{"compound": "RbBrCl4", "space_group": "No. 2", "method": "r2SCAN+rVV10", "closest Cl–Cl contact distance [Å]": 2.11, "shortest Br–Cl bond length [Å]": 2.39, "shortest Rb–Cl bond length [Å]": 3.30}